formula, system, method, remark, "Al 2p3/2 core ionization energy (relative to the vacuum level of the surface with no adsorbate, calibrated using one experimental peak) [eV]"
bare alpha-Al2O3 (0001), "surface Al atom (bonded to 3 O, and to I of the adsorbate; 0.5 Å above the adsorbate-free surface's top heavy atom) beside reacted HI (split into I (on Al) and H (on O)), adsorbate coverage of 0.73 per nm²", HSE06 ΔSCF on r²SCAN+rVV10 geometries, "its lab check passed, but had no case like this; its calibration, in a metal, may not carry over; other products may be lower", 78.55